{"formula": "Zr2Sn", "sg": "P63/mmc", "xc": "OFR2", "computed band gap [eV]": 0.00}
{"formula": "AgZnGaS3", "sg": "Cm", "case": "+2% equibiaxial strain in (001)", "xc": "HSE", "conduction-band effective mass [m_e]": 0.20}
{"formula": "xenon tetrafluoride", "sg": "I4/m", "case": "under 4 GPa pressure", "xc": "HSE06+D3", "computed band gap [eV]": 4.96}
{"formula": "Ca3NiMnO6", "sg": "R-3c", "case": "-3.6% biaxial strain in the (11-20) plane, other dimensions held", "xc": "r²SCAN", "remark": "not the ground state", "avg. NN distance r_NN [Å]": 2.010, "shortest Ni–neighbor distance in the first coordination shell [Å]": 2.059, "first-shell Ni bond distance (max.) [Å]": 2.082}